According to DD-PBE0 on HSE06 geometries, a La substitutional on Hf (LaHf) in o-hafnium oxide [Pca2_1, No. 29] (charge 0, spin 1/2, about C1 symmetry, nucleus: Hf with 7 O at 2.04 to 2.25 Å, 3.13 Å from the atom with the most spin) (remark: a lower, rearranged state exists; the electron may be partly the host's own) has a Voronoi atomic spin population ρ of -0.005 electrons. At the r²SCAN on HSE06 geometries level, a defect pair of a Mg substitutional on Si and a vanadium substitutional on Si in 4H-silicon carbide [P6_3mc, No. 186] (4H polytype, charge +1, spin 1, on the hexagonal site of Si and the quasi-cubic site of Si, about Cs symmetry, nucleus: C with 3 Si at 1.85 to 1.86 Å and 1 Mg at 2.16 Å, 3.41 Å from the atom with the most spin) shows a Voronoi atomic spin population ρ of 0.322 electrons.